Simulation summary

According to HSE06 on r2SCAN geometries, an O atom (bonded to 2 In and 1 Zn at 1.93 to 2.13 Å) in amorphous InGaZnO4 quenched at 270 K/ps (sample 6, generated by quenching, no defect introduced) (remark: such values missed their lab check; a learned potential made the glass) has a ¹⁷O quadrupole coupling C_Q (eQV_zz/h) of 3.86 MHz.
At the LAK on r2SCAN geometries level, an O atom (bonded to 4 Zn; 3.04 Å from the defect) at interstitial H (charge -1; as H on metal; nearest metals Zn at 1.6 Å, Zn at 1.7 Å, Zn at 2.6 Å, Zn at 2.6 Å and Zn at 2.8 Å) in amorphous indium zinc oxide with an atomic In:Zn ratio of 1:3 (remark: such values missed their lab check; a learned potential made the glass; usually not the lowest form at this charge; includes a lasting rearrangement of the glass) shows a ¹⁷O quadrupole coupling C_Q (eQV_zz/h) of -1.83 MHz.
At the HSE06 on r2SCAN geometries level, an O atom (bonded to 4 In; 2.96 Å from the defect) at interstitial H (charge -1; as H on metal; nearest metals Ga at 1.8 Å, In at 1.8 Å, Zn at 2.9 Å, In at 3.0 Å and In at 3.3 Å) in In-Ga-Zn oxide (amorphous, 3:1:2 metal atomic ratio) (remark: such values missed their lab check; a learned potential made the glass; usually not the lowest form at this charge) shows a ¹⁷O quadrupole coupling C_Q (eQV_zz/h) of 1.34 MHz.
At the LAK on r2SCAN geometries level, an O atom (bonded to 2 In and 1 Zn; 2.50 Å from the defect) at an O vacancy holding one H (charge -1; as H on metal; the missing O was bonded to 4 In; nearest metals In at 1.9 Å, In at 2.1 Å, In at 2.3 Å, In at 2.6 Å and Zn at 3.1 Å) in amorphous indium zinc oxide with an atomic In:Zn ratio of 1:1 (remark: such values missed their lab check; a learned potential made the glass; it may ionize in a larger cell; metals trap two of the electrons, and in HSE06 such forms are almost never as stable as charge +1) shows a ¹⁷O quadrupole coupling C_Q (eQV_zz/h) of 4.65 MHz.
At the r2SCAN with semicore states level, an O atom (bonded to 2 In and 2 Zn at 1.91 to 2.20 Å) in In-Ga-Zn oxide (amorphous, 1:1:2 metal atomic ratio) (sample 3, generated by quenching, no defect introduced) (remark: such values missed their lab check; a learned potential made the glass; the sign means little, as η is near 1) shows a ¹⁷O quadrupole coupling C_Q (eQV_zz/h) of -1.80 MHz.
According to DFT (r2SCAN), an O atom (bonded to 1 In and 2 Ga; 3.48 Å from the defect) at interstitial H (charge +1; as a hydroxyl; nearest metals In at 2.6 Å, In at 2.7 Å, Ga at 2.8 Å, In at 2.8 Å and Ga at 2.9 Å) in amorphous In-Ga oxide (In:Ga = 1:1) (remark: such values missed their lab check; a learned potential made the glass) has a ¹⁷O quadrupole coupling C_Q (eQV_zz/h) of 6.16 MHz and an electric field gradient asymmetry parameter of 0.37.
According to DFT (r2SCAN), an O atom (bonded to 4 In; 3.99 Å from the defect) at an O vacancy (charge 0; the missing O was bonded to 4 In; nearest metals In at 2.0 Å, In at 2.1 Å, In at 2.3 Å, In at 2.4 Å and In at 3.5 Å) in amorphous indium zinc oxide with an atomic In:Zn ratio of 5:1 (remark: such values missed their lab check; a learned potential made the glass; it may ionize in a larger cell) has a ¹⁷O quadrupole coupling C_Q (eQV_zz/h) of -0.98 MHz and an electric field gradient asymmetry parameter of 0.76.
According to HSE06 on r2SCAN geometries, an O atom (bonded to 3 In and 1 Zn; 3.81 Å from the defect) at interstitial H (charge -1; as a hydroxyl; nearest metals In at 2.4 Å, In at 2.5 Å, In at 2.6 Å, In at 2.9 Å and In at 3.1 Å) in In-Ga-Zn oxide (amorphous, 10:1:1 metal atomic ratio) (remark: such values missed their lab check; a learned potential made the glass; it may ionize in a larger cell; metals trap two of the electrons, and in HSE06 such forms are almost never as stable as charge +1) has a ¹⁷O quadrupole coupling C_Q (eQV_zz/h) of 1.37 MHz.
At the HSE06 on r2SCAN geometries level, an O atom (bonded to 2 In and 1 Ga; 3.23 Å from the defect) at interstitial H (charge +1; as a hydroxyl; nearest metals In at 2.4 Å, In at 2.8 Å, Zn at 2.8 Å, In at 2.8 Å and In at 2.9 Å) in In-Ga-Zn oxide (amorphous, 3:1:1 metal atomic ratio) (remark: such values missed their lab check; a learned potential made the glass) shows a ¹⁷O quadrupole coupling C_Q (eQV_zz/h) of 5.63 MHz.
At the r2SCAN with semicore states level, an O atom (bonded to 1 In and 2 Ga at 1.85 to 2.13 Å) in In-Ga-Zn oxide (amorphous, 1:3:2 metal atomic ratio) (sample 3, generated by quenching, no defect introduced) (remark: such values missed their lab check; a learned potential made the glass) shows a ¹⁷O quadrupole coupling C_Q (eQV_zz/h) of 4.92 MHz.
At the LAK on r2SCAN geometries level, an O atom (bonded to 3 Ga at 1.83 to 2.02 Å) in amorphous indium gallium oxide with an atomic In:Ga ratio of 1:2 (sample 1, generated by quenching, no defect introduced) (remark: such values missed their lab check; a learned potential made the glass) shows a ¹⁷O quadrupole coupling C_Q (eQV_zz/h) of 4.90 MHz.
According to HSE06 on r2SCAN geometries, an O atom (bonded to 2 In and 1 Zn; to 2 In and 2 Zn without the defect; 3.82 Å from the defect) at interstitial H (charge +1; as a hydroxyl; nearest metals In at 2.5 Å, In at 2.7 Å, In at 2.7 Å, Zn at 2.8 Å and Zn at 3.0 Å) in In-Ga-Zn oxide (amorphous, 5:1:6 metal atomic ratio) (remark: such values missed their lab check; a learned potential made the glass) has a ¹⁷O quadrupole coupling C_Q (eQV_zz/h) of 2.89 MHz.
At the DFT (r2SCAN) level, an O atom (bonded to 2 In and 2 Zn; 3.39 Å from the defect) at interstitial H (charge -1; as H on metal; nearest metals Zn at 1.7 Å, Zn at 1.8 Å, In at 2.1 Å, Zn at 3.1 Å and Zn at 3.7 Å) in amorphous indium zinc oxide with an atomic In:Zn ratio of 1:2 (remark: such values missed their lab check; a learned potential made the glass; usually not the lowest form at this charge; the sign means little, as η is near 1) shows a ¹⁷O quadrupole coupling C_Q (eQV_zz/h) of -3.82 MHz and an electric field gradient asymmetry parameter of 0.92.
According to LAK on r2SCAN geometries, an O atom (neighbours Ga at 1.79 Å (which has 4 O), In at 2.13 Å (5 O), In at 2.17 Å (4 O); 2.68 Å from the defect) at an O vacancy (charge 0; the missing O was bonded to 1 In, 2 Ga and 1 Zn; nearest metals Ga at 1.5 Å, In at 1.9 Å, Zn at 2.0 Å, Ga at 2.4 Å and In at 3.2 Å) in In-Ga-Zn oxide (amorphous, 2:1:3 metal atomic ratio) (remark: such values missed their lab check; a learned potential made the glass) has a ¹⁷O quadrupole coupling C_Q (eQV_zz/h) of 4.69 MHz and an electric field gradient asymmetry parameter of 0.67.
According to LAK on r2SCAN geometries, an O atom (bonded to 2 In and 1 Ga; to 3 In and 1 Ga without the defect; 3.80 Å from the defect) at an O vacancy holding one H (charge -1; as H on metal; the missing O was bonded to 3 In and 1 Ga; nearest metals In at 2.1 Å, Ga at 2.2 Å, In at 2.5 Å, In at 2.7 Å and In at 3.7 Å) in amorphous indium gallium oxide with an atomic In:Ga ratio of 3:1 (remark: such values missed their lab check; a learned potential made the glass; it may ionize in a larger cell; metals trap two of the electrons, and in HSE06 such forms are almost never as stable as charge +1) has a ¹⁷O quadrupole coupling C_Q (eQV_zz/h) of -3.80 MHz.
At the LAK on r2SCAN geometries level, an O atom (bonded to 2 In and 2 Zn at 1.89 to 2.15 Å) in In-Ga-Zn oxide (amorphous, 4:1:1 metal atomic ratio) (sample 3, generated by quenching, no defect introduced) (remark: such values missed their lab check; a learned potential made the glass) shows a ¹⁷O quadrupole coupling C_Q (eQV_zz/h) of 2.62 MHz.
At the HSE06 on r2SCAN geometries level, an O atom (bonded to 1 In, 1 Ga and 1 Zn; 3.43 Å from the defect) at interstitial H (charge -1; as a hydroxyl; nearest metals Ga at 2.5 Å, Ga at 2.6 Å, Ga at 2.6 Å, In at 2.9 Å and In at 2.9 Å) in amorphous In-Ga-Zn oxide (In:Ga:Zn = 2:3:1) (remark: such values missed their lab check; a learned potential made the glass; it may ionize in a larger cell; metals trap two of the electrons, and in HSE06 such forms are almost never as stable as charge +1) shows a ¹⁷O quadrupole coupling C_Q (eQV_zz/h) of 5.06 MHz.
According to HSE06 on r2SCAN geometries, an O atom (bonded to 3 Ga at 1.83 to 1.99 Å) (the 2nd highest in coupling of 3 such) in Ga2O3 with an amorphous structure (sample 2, generated by quenching, no defect introduced) (remark: such values missed their lab check; a learned potential made the glass) has a ¹⁷O quadrupole coupling C_Q (eQV_zz/h) of 5.76 MHz.
According to DFT (r2SCAN), an O atom (bonded to 4 Zn; 3.80 Å from the defect) at interstitial H (charge -1; as a hydroxyl; nearest metals Zn at 2.4 Å, Ga at 2.5 Å, Zn at 2.5 Å, Zn at 2.5 Å and Ga at 3.0 Å) in amorphous gallium zinc oxide with an atomic Ga:Zn ratio of 1:2 (remark: such values missed their lab check; a learned potential made the glass; metals trap two of the electrons, and in HSE06 such forms are almost never as stable as charge +1) has a ¹⁷O quadrupole coupling C_Q (eQV_zz/h) of 1.81 MHz and an electric field gradient asymmetry parameter of 0.78.
According to DFT (r2SCAN), an O atom (bonded to 2 In, 1 Ga and 1 Zn at 1.94 to 2.24 Å) (the highest in coupling of 3 such) in In-Ga-Zn oxide (amorphous, 2:2:1 metal atomic ratio) (sample 1, generated by quenching, no defect introduced) (remark: such values missed their lab check; a learned potential made the glass) has a ¹⁷O quadrupole coupling C_Q (eQV_zz/h) of 2.75 MHz and an electric field gradient asymmetry parameter of 0.70.
According to DFT (r2SCAN), an O atom (bonded to 1 In, 2 Ga and 1 Zn at 1.90 to 2.32 Å) in In-Ga-Zn oxide (amorphous, 1:4:1 metal atomic ratio) (sample 1, generated by quenching, no defect introduced) (remark: such values missed their lab check; a learned potential made the glass) has a ¹⁷O quadrupole coupling C_Q (eQV_zz/h) of 4.05 MHz and an electric field gradient asymmetry parameter of 0.78.
At the DFT (r2SCAN) level, an O atom (bonded to 2 In and 2 Ga; 3.91 Å from the defect) at interstitial H (charge -1; as H on metal; nearest metals Ga at 1.6 Å, Ga at 2.0 Å, Ga at 2.4 Å, In at 3.1 Å and Ga at 3.2 Å) in amorphous indium gallium oxide with an atomic In:Ga ratio of 1:5 (remark: such values missed their lab check; a learned potential made the glass; usually not the lowest form at this charge; the sign means little, as η is near 1) shows a ¹⁷O quadrupole coupling C_Q (eQV_zz/h) of 2.96 MHz and an electric field gradient asymmetry parameter of 0.90.
According to r2SCAN with semicore states, an O atom (bonded to 2 In, 1 Ga and 1 Zn at 1.90 to 2.30 Å) in amorphous In-Ga-Zn oxide (In:Ga:Zn = 5:1:3) (defect-free, quenched sample 3) (remark: such values missed their lab check; a learned potential made the glass) has a ¹⁷O quadrupole coupling C_Q (eQV_zz/h) of 2.06 MHz.
At the DFT (r2SCAN) level, an O atom (bonded to 3 Ga; 2.92 Å from the defect) at an O vacancy (charge 0; the missing O was bonded to 3 Ga; nearest metals Ga at 1.6 Å, Ga at 1.8 Å, Ga at 2.4 Å, Zn at 2.7 Å and Ga at 3.5 Å) in In-Ga-Zn oxide (amorphous, 1:2:1 metal atomic ratio) (remark: such values missed their lab check; a learned potential made the glass) shows a ¹⁷O quadrupole coupling C_Q (eQV_zz/h) of 5.28 MHz and an electric field gradient asymmetry parameter of 0.45.